SmAu2Si2 (I4/mmm): theory against experiment

### Lattice constant a
| source | value | notes |
|---|---|---|
| DFT (PBEsol) | 4.283 Å | calculated |
| expt. | 4.26 Å | ThCr2Si2 type, X-ray powder diffraction |

### Lattice constant c
| source | value | notes |
|---|---|---|
| DFT (PBEsol) | 10.11 Å | calculated |
| expt. | 10.17 Å | ThCr2Si2 type, X-ray powder diffraction |